Computed values

1. theta-copper dialuminide, Ta incorporated on the Al sublattice: PBEsol (remark: not checked against measurements) lowest principal elastic dipole moment (positive sign: defect expands the lattice) -0.9 eV, P_2, elastic dipole tensor eigenvalue with P_1 ≤ P_2 ≤ P_3 (positive for expansion) -0.1 eV, maximum eigenvalue of the elastic dipole tensor P_ij (positive = expansive) 0.7 eV
2. the gas-phase reaction MoOCl → MoO + Cl: a collision-limit estimate on r2SCAN-D4//PBE0-D3(BJ) with Lindemann falloff (remark: not checked against measurements) log10(k_max / s⁻¹) at 300 °C in 100 Pa N2, with k_max an upper bound on the rate constant -32.1
3. rutile TiO2 with 1 Sn for Ti in 8 formula units, (110) film clamped to the lattice of MoO2, space group Cm, the ideal rutile cell's axes a ≤ b: LDA (remark: the same calculation in r2SCAN+rVV10 missed its lab check; the cell is polar, so this may be a frozen ferroelectric's response; r2SCAN+rVV10 missed a lab check of how strain shifts anatase's soft mode; undoped rutile TiO2 comes out much too soft) soft-mode frequency ω_s in the a direction 80 cm^-1, soft-mode frequency ω_s in the b direction 80 cm^-1, soft-mode wavenumber along c 138 cm^-1, ratio of the soft-mode dielectric strength to the ionic permittivity along a 0.11, b-axis soft-mode contribution normalized to the b-axis ionic dielectric constant 0.11, relative contribution of the soft mode to the lattice dielectric constant along c 0.26
4. hydroxylated monoclinic ZrO2(-111) with 4.5 bridging OH nm⁻², reaction MoOF4 → MoOF3* + F*, 1.33 nm² supercell: ωB97M-V//r2SCAN+rVV10 (remark: r2SCAN+rVV10 missed its lab check on barriers) transition-state energy relative to the separated reactants -1.56 eV
5. reaction Ti(CH3CH(CH3)O)4* → Ti(CH3CH(CH3)O)3(CH3C(CH3)O)* + H* on Al-terminated Al3Ti(110) precovered with 5.9 CH3 per nm², surface cell area 1.87 nm²: harmonic transition-state theory on RPBE//rev-vdW-DF2 (remark: the barrier may be too low, as DFT didn't follow the whole path; may be too fast, as any rise to the separated fragments isn't counted) log10 of the probability of reaction per impinging gas molecule at 300 °C, provided the layer does not block it -67.5
6. the gas-phase dissociative ionization e⁻ + InH3(PMe3) → InH3 + PMe3⁺ + 2 e⁻: ωB97M-V//ωB97X-D3(BJ) (remark: not checked against measurements) thermochemical onset at 0 K 8.62 eV
7. gaseous AsEt2, name: diethylarsenic: ωB97X-D3(BJ) q_Hirshfeld(As) 0.10 e, Hirshfeld charge on each ethyl group -0.05 e, Hirshfeld spin population ρ_spin(As) 0.86, Hirshfeld spin population on each ethyl ligand 0.07
8. a 4-atom Ru cluster on bare θ-TaN(0001), ending in Ta, unreacted with the surface: r2SCAN+rVV10 (remark: this method missed its lab check; a larger cell may hold a lower, longer shape; the slab's magnetism may be an artefact) energy of the heaped or upright form less the flat-lying form 2.96 eV